Simulation summary

| Crystal | Space group | Method | N(E$_{F}$) [per eV per atom] |
|---|---|---|---|
| Y$_{7}$SbAs$_{5}$ | Cmcm | r²SCAN+rVV10 | 0.28 |
| SmPtSi | I4$_{1}$md | r2SCAN | 0.62 |
| Y$_{3}$CuAl$_{4}$ | Pmmn | r2SCAN | 0.57 |
| PtAu$_{2}$ | I4/mmm | r2SCAN | 0.40 |